the aqueous cleavage of the Si-O bond of Si(NH2)3-OSiH3 (a cluster model of silicon oxynitride) by acid hydrolysis with H3O⁺, 3 further explicit waters, etchant at 1 mol/L, associative path by r²SCAN-D4/SMD//B3LYP-D4 (remark: this method missed its lab check) -> Gibbs energy of the third intermediate relative to the separated reactants (adduct, 25 °C) -114.8 kJ/mol, Gibbs energy of the fourth transition state relative to the separated reactants (2 H transfers, 25 °C) -23.8 kJ/mol, Gibbs energy of the fourth intermediate relative to the separated reactants (adduct, 25 °C) -17.2 kJ/mol, Gibbs energy of the fifth transition state relative to the separated reactants (Si-O breaks, 25 °C) -12.9 kJ/mol, Gibbs energy of the product complex relative to the separated reactants (25 °C) -79.0 kJ/mol
decomposition of adsorbed Al(N(CH3)2)2Cl to adsorbed Al(N(CH3)2)2 and adsorbed Cl on IrAl(110) terminated by both Al and Ir by RPBE//rev-vdW-DF2 -> activation barrier from the adsorbed reactant 0.72 eV, energy of the transition state relative to the gas-phase reactant -0.61 eV
amorphous InGaZnO_x (In/Ga/Zn molar ratio 1/4/1), O atom (bonded to 2 In and 1 Ga; 3.92 Å from the defect) at an O vacancy holding one H (charge +1; as H on metal; the missing O was bonded to 1 In and 2 Ga; nearest metals Ga at 1.7 Å, Ga at 1.9 Å, In at 2.2 Å, Ga at 3.4 Å and In at 3.4 Å) by LAK on r²SCAN geometries (remark: such values missed their lab check; a learned potential made the glass) -> quadrupole coupling C_Q of ¹⁷O 4.13 MHz
gaseous RuCl(OH), name: chloro(hydroxo)ruthenium by ωB97X-D3(BJ) -> Hirshfeld charge on the Ru atom 0.56 e, Hirshfeld charge on the Cl atom -0.31 e, Hirshfeld charge on the hydroxo ligand -0.25 e, Hirshfeld spin population on the Ru atom 3.48, Hirshfeld spin population on the Cl atom 0.23, Hirshfeld spin population on the hydroxo ligand 0.30
loss of one H atom from adsorbed CH3C(CH2)N to the Mo(321) surface, leaving CH3C(CH)N* and H* by rev-vdW-DF2 -> C-H distance in the transition state (breaking bond) 1.57 Å, magnitude of the transition state's imaginary frequency (rigid slab) 1052 cm-1, net Bader charge on the adsorbate in the transition state -1.40 e, zero-point correction to the forward barrier -0.14 eV
gas-phase ligand exchange between Hf(N(CH3)2)4 and SiH4 yielding Hf(N(CH3)2)3(SiH3) and HN(CH3)2 by r²SCAN-D4//ωB97X-D3(BJ) (remark: not checked against measurements) -> reaction enthalpy at 298 K 81.1 kJ/mol
GaP, O incorporated on the P sublattice, net spin 1 μB at charge 0 and 0 μB at charge -1 by HISS + one-dimensional multiphonon theory with HSE06 coupling (remark: one vibration describes it poorly; from an extrapolated curve; other routes probably dominate; such values missed their lab check badly, and real capture can be far faster) -> direct multiphonon capture cross-section at 300 K (hole capture at charge -1) 3.9e-16 cm²
CaF2(111) surface, reaction Ca* + 2 F* + Hacac(g) → Ca vacancy + CaF(acac)(g) + HF(g) at a top Ca atom (originally bonded to 7 F), 1.52 nm² cell by RPBE//r²SCAN+rVV10 (remark: r2SCAN+rVV10 missed its lab check on which materials etch) -> overall reaction energy per atom removed 4.28 eV